DFT results

wurtzite GaN (P63mc, no. 186), Li at the Ga position adjacent to Ge at the Ga position, net magnetization 1 μB (q = 0), 0 μB (q = -1)
functional: HSE06
acceptor ionization energy (−/0): 0.80 eV
E_CBM - E(−/0): 2.41 eV

argutite (GeO2), interstitial Ag
functional: r2SCAN with HSE06 band edges
remark: a lower state may be missing; less sure for a partly filled d or f shell; the host's gap may be too narrow
E(+/2+) - E_VBM: 1.72 eV
E_CBM - E(+/2+): 2.04 eV

orthorhombic Sb2Se3 (Pnma, no. 62), interstitial C
functional: HSE06
remark: a lower state may be missing; this method missed its lab check
E(2+/4+) - E_VBM: 0.33 eV
E_CBM - E(2+/4+): 1.11 eV
E(2−/2+) - E_VBM: 0.70 eV
E_CBM - E(2−/2+): 0.74 eV

free-standing 2H-WS2 monolayer with an adsorbed Ga atom
functional: dielectric-dependent range-separated hybrid r2SCAN
remark: a shallow level, mostly set by the cell's size; depends on the cell's size; such values missed their lab check
E(0/+) - E_VBM: 2.11 eV
donor ionization energy (0/+): 0.82 eV
vacuum-aligned ε(+1/0): -4.32 eV

Aurivillius-phase SrBi2Ta2O9 (Cmc21, no. 36), B at the Ta position
functional: DD-RSH-CAM
E(3+/4+) - E_VBM: 0.72 eV
E_CBM - E(3+/4+): 3.71 eV

α-Al2O3 (R-3c), C on O's site next to interstitial H, net spin 0 μB at charge +3 and 1 μB at charge +2, in a metastable form at charge +2
functional: r²SCAN
remark: it has rearranged away from the named sites; one charge is never the lowest (negative U); this method missed its lab check
E(2+/3+) - E_VBM: 1.77 eV
E_CBM - E(2+/3+): 5.38 eV

4H-SiC (P63mc), Mg on Si's site next to P on C's site, in its lowest form at each charge
functional: r²SCAN
remark: the spin is unsure; not checked against measurements
E(0/+) - E_VBM: 0.26 eV
pressure coefficient of the (+1/0) charge transition level with respect to the valence band edge: 1 meV/GPa
∂(E_CBM − ε(+1/0))/∂P: 1 meV/GPa

interstitial Pb solute atom in hydrogen-containing amorphous silicon nitride (SiN:H, 20% H), cell average, taking the minimum-energy configuration from each cell
functional: PBEsol on r2SCAN geometries
remark: not checked against measurements; the glass is a bond-switching model; the guest binds to a flaw of the glass in some cells; inside a band
E(2+/4+) - E_VBM: -0.42 eV